Calculated properties

H-decorated O vacancy near the interface of amorphous Al$_{2}$O$_{3}$ on amorphous SiO$_{2}$ (1.2 Å deep in a-Al$_{2}$O$_{3}$, measured from interface 1) was studied in r²SCAN (remark: one site in one model; a metastable level in HSE06; the same calculation in HSE06 missed its lab check), where its ε(0/-1) − E$_{VBM}$, a-Al$_{2}$O$_{3}$ equals 2.84 eV.